First-principles data

a single In adatom on Zn(0001) | r2SCAN+rVV10 (remark: this method missed its lab check on metal adatoms) | energy of adsorption from the free atom (negative for stable adsorption): -1.925 eV
gaseous Ru(PF3)5, name: pentakis(trifluorophosphine)ruthenium | ωB97M-V//ωB97X-D3(BJ) | P 3p AO contribution to the excess-electron MO (optimized anion): 29 % | Ru 4d AO contribution to the excess-electron MO (optimized anion): 27 % | P 3s AO contribution to the excess-electron MO (optimized anion): 20 % | F 2p AO contribution to the excess-electron MO (optimized anion): 13 % | fraction of the excess-electron orbital not spanned by the occupied free-atom shells at the anion equilibrium geometry: 8 % | r_rms of the extra electron's orbital in the relaxed anion: 2.1 Å
amorphous multicomponent oxide with In, Ga and Zn cations in a mole ratio of 3:1:2, O atom (neighbours Ga at 1.98 Å (which has 4 O), Zn at 2.11 Å (4 O), In at 2.12 Å (5 O), Ga at 2.22 Å (5 O); 2.39 Å from the defect) at an O vacancy (charge 0; the missing O was bonded to 3 In and 1 Ga; nearest metals In at 1.5 Å, Ga at 1.8 Å, In at 2.3 Å, In at 2.4 Å and Zn at 3.0 Å) | r2SCAN with a full core hole (remark: such values missed their lab check; a learned potential made the glass; it may ionize in a larger cell) | defect-induced shift of the same atom's O K-edge onset: -0.76 eV | O K-edge NEXAFS centroid shift referenced to the same atom without the defect: -0.21 eV
hydroxylated monoclinic HfO2(-111) with 2.3 terminal and 2.3 bridging OH/nm², reaction O-H* + O-AlMe(OiPr)* → (O)2Al(OiPr)* + CH4 (later ligand exchange; following O-H* + AlMe2(OiPr) → O-AlMe(OiPr)* + CH4; the grafted Al is bonded to one O and one OH of the surface), 1.31 nm² slab cell | RPBE//r2SCAN+rVV10 (remark: not checked against measurements) | reaction energy including product desorption: 0.60 eV | reaction energy, final state = products on the surface before desorption: 0.70 eV | product desorption energy: -0.10 eV
ScBr3_ads + H_ads → ScBr2_ads + HBr_ads on mixed Al/Sc-terminated Al3Sc(111) pre-covered with 10.3 H per nm², simulation cell of 1.16 nm² in the surface plane | rev-vdW-DF2 (remark: this method missed its lab check on clean surfaces' barriers; the layer rearranges into a higher form than its reference, and a lower one may exist; the path's real top is probably higher; only an estimate, as no saddle converged) | activation barrier from reactants adsorbed at infinite separation: 2.36 eV
α-cristobalite SiO2(101) with 4.9 single silanols per nm², band of the antisymmetric deformation of CH3 bonded to Ga (4 modes per cell) at the reacting site after the step Hf-O-H* + GaMe3 → Hf-O-GaMe2* + CH4 (earlier: HfCl4 binds at O-H and loses Cl as HCl, then H2O replaces the grafted group's Cl with OH, releasing HCl (three times)), 1.6 nm² cell | r2SCAN+rVV10 (remark: such values missed their lab check in r2SCAN+rVV10; the product may have lower forms) | intensity-weighted band centre (harmonic): 1446 cm^-1 | harmonic vibrational frequency upon H-to-D isotopic substitution: 1045 cm^-1
α-Al2O3, chlorine–carbon complex (Cl_O–C_Al), charge 0, atom: O with 1 C at 1.39 Å and 2 Al at 1.88 to 2.15 Å, 1.4 Å from the defect | PBEsol ΔSCF on r2SCAN geometries (remark: such values missed their lab check) | O 1s core-electron binding energy shift (ΔCEBE) relative to the pristine lattice: 1.32 eV
amorphous In-Ga-O with In:Ga = 1:5, O atom (of a hydroxyl; neighbours Ga at 1.94 Å (which has 5 O), Ga at 2.02 Å (5 O); H at 0.974 Å; 0.97 Å from the defect) at interstitial H (charge +1; as a hydroxyl; nearest metals Ga at 2.4 Å, Ga at 2.5 Å, Ga at 2.9 Å, In at 3.0 Å and Ga at 3.1 Å) | LAK on r2SCAN geometries (remark: such values missed their lab check; a learned potential made the glass; includes a lasting rearrangement of the glass) | ¹⁷O quadrupolar coupling constant C_Q: -6.06 MHz | quadrupolar asymmetry: 0.62
IrAl in Pm-3m, Pd migration by the vacancy mechanism, on Ir's site, paired with a vacancy of Ir | optB86b-vdW on r2SCAN geometries (remark: not checked against measurements) | solute–vacancy binding energy (positive = attractive): -0.05 eV
OH-terminated amorphous InGaZnO4 (6.9 OH nm⁻²), gain peak (mostly the O-H stretch of weakly hydrogen-bonded OH bonded to Ga) in the infrared difference spectrum (after less before, reacting groups only, field normal to the surface, 20 cm-1 line width) of the step O-HfCl3* + H2O → O-HfCl2(OH)* + HCl (earlier: HfCl4 binds at O-H and loses Cl as HCl), lateral cell size 1.2 nm² | r2SCAN+rVV10 (remark: such values missed their lab check in r2SCAN+rVV10; one small patch, and a learned potential made the glass; other bonds also changed, which the equation doesn't show; the product may have lower forms) | ω_harm: 3697 cm^-1
reaction Ir(cod)(Cp)* → Ir(cod)* + (Cp)* on Ir(211) precovered with 7.7 NH per nm², 1.82 nm² cell, cod: 1,5-cyclooctadiene | rev-vdW-DF2 (remark: a lower path may have been missed; DFT didn't follow the whole path) | d(Ir–C) at the transition state for the bond being cleaved: 2.95 Å | magnitude of the TS imaginary frequency with the slab atoms held fixed: 39 cm^-1 | net Bader charge on the adsorbate in the activated complex: 0.05 e | ΔE_ZPE‡ for the forward reaction: -0.07 eV
c-In2O3, nitrogen–nitrogen complex (N_O–N_O), charge +2, spin 1, about C2 symmetry, nucleus: In with 4 O at 2.10 to 2.14 Å and 2 N at 2.25 Å, 2.25 Å from the atom with the most spin | r2SCAN on HSE06 geometries (remark: the isotropic part lacks core polarization) | A_iso(¹¹⁵In): -133 MHz | anisotropic ¹¹⁵In hyperfine interaction constant b (A∥ = a + 2b): 10.2 MHz
the aqueous equilibrium [Ba(OH)(H2O)7]⁺ ⇌ [Ba(OH)2(H2O)6] + H⁺ | ωB97M-V/C-PCM//B3LYP-D4 with no outer waters and a literature proton hydration energy (remark: the same calculation in ωB97M-V/SMD missed its lab check) | pKa (25 °C): 14.4
amorphous In-Ga-O with In:Ga = 1:1, O atom (bonded to 2 In and 2 Ga; to 1 In and 2 Ga without the defect; 2.27 Å from the defect) at an O vacancy with one H 3.2 Å away (charge -1; as H on metal; the missing O was bonded to 1 In and 2 Ga; the metals nearest to the vacant site are In at 1.7 Å, Ga at 1.7 Å, Ga at 2.2 Å, Ga at 2.6 Å and Ga at 3.5 Å) | LAK on r2SCAN geometries (remark: such values missed their lab check; a learned potential made the glass; metals trap two of the electrons, and in HSE06 such forms are almost never as stable as charge +1; includes a lasting rearrangement of the glass) | ¹⁷O quadrupolar coupling constant C_Q: -2.04 MHz
first intermediate in the aqueous cleavage of the Si-N bond of Si(SiH3)2(NH2)-NHSiH3 (a cluster model of silicon-rich nitride) by water, 3 further explicit waters, in pure water, associative path; at this point: adduct | ωB97M-V/SMD//B3LYP-D4 | Si-N WBO (bond to leaving group): 0.76 | central Si atomic charge (IAO): 0.96 e | leaving-nitrogen IAO charge: -1.13 e | WBI of the newly formed Si–O bond: 0.53
amorphous Ga-Zn-O with Ga:Zn = 1:5, Zn atom (bonded to 4 O; 2.15 Å from the defect) at an O vacancy holding two H (charge +2; as one H on metal and a hydroxyl; the missing O was bonded to 1 Ga and 3 Zn; nearest metals Ga at 1.7 Å, Zn at 2.1 Å, Zn at 2.1 Å, Zn at 2.3 Å and Zn at 3.4 Å) | LAK on r2SCAN geometries (remark: such values missed their lab check; a learned potential made the glass) | ⁶⁷Zn NQCC (C_Q): -26.8 MHz